| crystal | case | functional | remark | result |
|---|---|---|---|---|
| transition state of the gas-phase reaction HfCpCl3 + HOSiH2OSiH2OH → Hf(OSiH2OSiH2OH)Cl3 + CpH | singlet path; second reactant: a molecular model of a pair of neighbouring silanols; surface modeled: silica | ωB97X-D3(BJ) | another of the model's groups binds in the highest saddle, which may lie too low | magnitude of the imaginary frequency 1238 cm-1; Hf-O distance (additional bond between the two reactants) 2.35 Å; Hf-O Mayer bond order (additional bond between the two reactants) 0.34; total Hirshfeld charge on the first reactant's atoms -0.13 e |
| transition state of the gas-phase abstraction Si(CH3)3(N(CH3)2) + OH → Si(CH2)(CH3)2(N(CH3)2) + H2O | on the doublet potential energy surface | ωB97X-D3(BJ) | - | magnitude of the imaginary frequency 1340 cm-1; total Hirshfeld charge on the first reactant's atoms 0.14 e; net spin population on the first reactant's atoms 0.40 |
| transition state of the gas-phase reaction Hf(CH3)2Cp2 + Si(OH)(CH3)(OSiH3)2 → Hf(OSi(CH3)(OSiH3)2)(CH3)2Cp + CpH | singlet path; second reactant: a molecular model of a silanol beside a methyl; surface modeled: a low-k organosilicate | ωB97X-D3(BJ) | - | magnitude of the imaginary frequency 1274 cm-1; total Hirshfeld charge on the first reactant's atoms 0.04 e |
| the transition state of the gas-phase protolysis Nb(CH3)3Cl2 + HCl → Nb(CH3)2Cl3 + CH4 | singlet path | ωB97X-D3(BJ) | - | magnitude of the imaginary frequency 703 cm-1; total Hirshfeld charge on the first reactant's atoms 0.10 e |
| gas-phase protonolysis TS for SiHCl3 + (CH3)3CNH2 → SiCl3NHC(CH3)3 + H2 | along the singlet reaction coordinate | ωB97X-D3(BJ) | - | magnitude of the imaginary frequency 1505 cm-1; Si-H distance (additional bond between the two reactants) 1.84 Å; Si-H Mayer bond order (additional bond between the two reactants) 0.22; total Hirshfeld charge on the first reactant's atoms -0.18 e |
| gas-phase transition state leading from Si(OCH3)3(CH2CH2CH3) + SiF(OSiH3)3 to SiF(OCH3)2(CH2CH2CH3) + Si(OCH3)(OSiH3)3 | singlet path; second reactant: a molecular model of a fluoride; surface modeled: silica | ωB97X-D3(BJ) | - | magnitude of the imaginary frequency 60 cm-1; total Hirshfeld charge on the first reactant's atoms 0.09 e |
| gas-phase transition state leading from MoCl5 + SiH(OSiH3)3 to MoHCl4 + SiCl(OSiH3)3 | doublet path; second reactant: a molecular model of a hydride; surface modeled: silica | ωB97X-D3(BJ) | - | magnitude of the imaginary frequency 120 cm-1; Mo-Si distance (additional bond between the two reactants) 3.15 Å; Mo-Si Mayer bond order (additional bond between the two reactants) 0.21; total Hirshfeld charge on the first reactant's atoms 0.05 e; net spin population on the first reactant's atoms 1.01 |
| transition state of the gas-phase reaction Hf(CH3O)3Cp + cyclo[NHSiH2NHSiH2] → Hf(cyclo[NSiH2NHSiH2])(CH3O)2Cp + CH3OH | singlet path; second reactant: a molecular model of a silazane ring of two Si; surface modeled: silicon nitride | ωB97X-D3(BJ) | - | magnitude of the imaginary frequency 471 cm-1; total Hirshfeld charge on the first reactant's atoms 0.16 e |
| the transition state of the gas-phase silylation SiH3N(CH3)2 + SiH2Cl2 → SiH3SiHCl2 + HN(CH3)2 | singlet path | ωB97X-D3(BJ) | - | magnitude of the imaginary frequency 99 cm-1; total Hirshfeld charge on the first reactant's atoms 0.47 e |
| the transition state of the gas-phase ligand exchange Ni(CH2CHCH2)Cp + BH3 → NiHCp + BH2CH2CHCH2 | singlet path, step 1 of 2 | ωB97X-D3(BJ) | - | magnitude of the imaginary frequency 290 cm-1; Ni-B distance (additional bond between the two reactants) 2.48 Å; Ni-B Mayer bond order (additional bond between the two reactants) 0.21; total Hirshfeld charge on the first reactant's atoms 0.26 e; magnitude of the net spin population on the first reactant's atoms 0.03 |
| gas-phase protonolysis TS for WOCl4 + N2H4 → WO(NH2NH)Cl3 + HCl | along the singlet reaction coordinate | ωB97X-D3(BJ) | - | magnitude of the imaginary frequency 701 cm-1; total Hirshfeld charge on the first reactant's atoms -0.40 e |
| transition state for the oxidative addition reaction RhCl(CO) + H2 → RhH2Cl(CO) in the gas phase | on the triplet surface | ωB97X-D3(BJ) | - | magnitude of the imaginary frequency 577 cm-1; total Hirshfeld charge on the first reactant's atoms 0.10 e; net spin population on the first reactant's atoms 1.66 |
| transition state for the oxidative addition reaction RhH(CO)3 + NH3 → RhH2(NH2)(CO)3 in the gas phase | along the singlet reaction coordinate | ωB97X-D3(BJ) | - | magnitude of the imaginary frequency 1106 cm-1; total Hirshfeld charge on the first reactant's atoms 0.16 e |
| transition state for the oxidative addition reaction Co(CH2CHCH2)(CO)2 + NH3 → CoH(CH2CHCH2)(NH2)(CO)2 in the gas phase | along the singlet reaction coordinate | ωB97X-D3(BJ) | - | magnitude of the imaginary frequency 876 cm-1; total Hirshfeld charge on the first reactant's atoms 0.13 e |
| the transition state of the gas-phase reaction RuCp2 + Si(NH2)4 → Ru(NH2)Cp + Si(NH2)3(cyclo[CHCHCHCHCH]) | singlet path, step 1 of 2; second reactant: a molecular model of an amino group; surface modeled: silicon nitride | ωB97X-D3(BJ) | another of the model's groups binds in the highest saddle, which may lie too low | magnitude of the imaginary frequency 107 cm-1; total Hirshfeld charge on the first reactant's atoms 0.17 e |
| transition state of the gas-phase silylation Rh(acac)(cod) + SiH4 → Rh(SiH3)(cod) + Hacac | singlet path, step 2 of 2; Hacac: acetylacetone (enol), acac: acetylacetonate, cod: 1,5-cyclooctadiene | ωB97X-D3(BJ) | - | magnitude of the imaginary frequency 182 cm-1; Rh-H distance (additional bond between the two reactants) 1.52 Å; Rh-H Mayer bond order (additional bond between the two reactants) 0.72; total Hirshfeld charge on the first reactant's atoms 0.12 e |
| transition state of the gas-phase reaction Al(CH3CH(CH3)O)(CH3)2 + SiH(NH2)3 → AlH(CH3CH(CH3)O)(CH3) + Si(CH3)(NH2)3 | singlet path; second reactant: a molecular model of a hydride on nitride; surface modeled: silicon nitride | ωB97X-D3(BJ) | another of the model's groups binds in the highest saddle, which may lie too low | magnitude of the imaginary frequency 117 cm-1; Al-Si distance (additional bond between the two reactants) 2.55 Å; Al-Si Mayer bond order (additional bond between the two reactants) 0.26; Al-N distance (additional bond between the two reactants) 1.94 Å; Al-N Mayer bond order (additional bond between the two reactants) 0.72; total Hirshfeld charge on the first reactant's atoms 0.03 e |
| transition state of the gas-phase reaction Ru(C2H5)Cp(CO) + Si(OH)(NH2)3 → RuH(OSi(NH2)3)(C2H5)Cp(CO) | singlet path; second reactant: a molecular model of a silanol on nitride; surface modeled: silicon nitride | ωB97X-D3(BJ) | - | magnitude of the imaginary frequency 1063 cm-1; total Hirshfeld charge on the first reactant's atoms 0.22 e |
| the transition state of the gas-phase ligand exchange IrH(CO)4 + SiH2Cl2 → IrCl(CO)4 + SiH3Cl | singlet path | ωB97X-D3(BJ) | - | magnitude of the imaginary frequency 144 cm-1; total Hirshfeld charge on the first reactant's atoms 0.55 e |
| gas-phase transition structure for the formation of Si(OCH3)2(CH2CH2CH3)(OSi(OH)(OSiH3)2) and CH3OH from Si(OCH3)3(CH2CH2CH3) and Si(OH)2(OSiH3)2 | singlet path; second reactant: a molecular model of a geminal silanol; surface modeled: silica | ωB97X-D3(BJ) | - | magnitude of the imaginary frequency 844 cm-1; total Hirshfeld charge on the first reactant's atoms 0.13 e |
| gas-phase protonolysis TS for In(CH3)3 + HCl → In(CH3)2Cl + CH4 | along the singlet reaction coordinate | ωB97X-D3(BJ) | - | magnitude of the imaginary frequency 740 cm-1; total Hirshfeld charge on the first reactant's atoms 0.08 e |
| transition state of the gas-phase ligand exchange Pt(MeCp)(CH3)3 + SiH2Cl2 → Pt(MeCp)(CH3)2Cl + SiH2ClCH3 | along the singlet reaction coordinate | ωB97X-D3(BJ) | - | magnitude of the imaginary frequency 113 cm-1; total Hirshfeld charge on the first reactant's atoms 0.57 e |
| transition state for formation of GeCl3SiH3 and SiH3Cl from GeCl4 and Si2H6 by homogeneous vapor-phase silylation | along the singlet reaction coordinate | ωB97X-D3(BJ) | - | magnitude of the imaginary frequency 273 cm-1; Ge-Si distance (additional bond between the two reactants) 2.81 Å; Ge-Si Mayer bond order (additional bond between the two reactants) 0.29; total Hirshfeld charge on the first reactant's atoms -0.18 e |
| transition state of the gas-phase reaction HfCpCl3 + SiH3OH → Hf(OSiH3)CpCl2 + HCl | singlet path; second reactant: a molecular model of a lone silanol, in its smallest model; surface modeled: silica | ωB97X-D3(BJ) | - | magnitude of the imaginary frequency 236 cm-1; total Hirshfeld charge on the first reactant's atoms 0.10 e |
| first-order saddle point on the gas-phase addition pathway from MoO2I2 + BH3 to MoH(O)(BH2O)I2 | step 2 of the 2-step path with 2S+1 = 1 | ωB97X-D3(BJ) | - | magnitude of the imaginary frequency 173 cm-1; total Hirshfeld charge on the first reactant's atoms -0.06 e |
| transition state of the gas-phase oxidative addition WCp2 + CH3OH → WH(CH3O)Cp2 | on the triplet surface | ωB97X-D3(BJ) | - | magnitude of the imaginary frequency 910 cm-1; total Hirshfeld charge on the first reactant's atoms 0.33 e; net spin population on the first reactant's atoms 1.59 |
| transition state for the oxidative addition reaction RhCl(CO) + N2H4 → Rh(NH2)2Cl(CO) in the gas phase | on the triplet surface | ωB97X-D3(BJ) | - | magnitude of the imaginary frequency 946 cm-1; total Hirshfeld charge on the first reactant's atoms -0.13 e; net spin population on the first reactant's atoms 1.40 |
| transition state for the oxidative addition reaction NiCl2 + H2O → NiH(OH)Cl2 in the gas phase | on the triplet surface | ωB97X-D3(BJ) | - | magnitude of the imaginary frequency 721 cm-1; total Hirshfeld charge on the first reactant's atoms 0.03 e; net spin population on the first reactant's atoms 2.10 |
| the transition state of the gas-phase reaction MoOF4 + cyclo[OSiH2OSiH2OSiH2OSiH2] → MoO(OSiH2OSiH2OSiH2OSiH2F)F3 | singlet path; second reactant: a molecular model of a siloxane ring of four Si; surface modeled: silica | ωB97X-V | - | magnitude of the imaginary frequency 165 cm-1; total Hirshfeld charge on the first reactant's atoms 0.02 e |
| transition state of the gas-phase oxidative addition Ir(acac)(CO)2 + CH3CH2I → Ir(C2H5)(acac)I(CO)2 | singlet path; acac: acetylacetonate | ωB97X-D3(BJ) | - | magnitude of the imaginary frequency 439 cm-1; total Hirshfeld charge on the first reactant's atoms -0.08 e |
| gas-phase transition state leading from HCl + Si(NH2)4 to NH3 + SiCl(NH2)3 | singlet path, step 2 of 2; second reactant: a molecular model of an amino group; surface modeled: silicon nitride | ωB97X-D3(BJ) | - | magnitude of the imaginary frequency 103 cm-1; total Hirshfeld charge on the first reactant's atoms -0.30 e |
| gas-phase protonolysis TS for IrF6 + N2H4 → Ir(NH2NH)F5 + HF | doublet path, step 1 of 2 | ωB97X-D3(BJ) | spin-contaminated | magnitude of the imaginary frequency 725 cm-1; total Hirshfeld charge on the first reactant's atoms -0.65 e; net spin population on the first reactant's atoms 1.50 |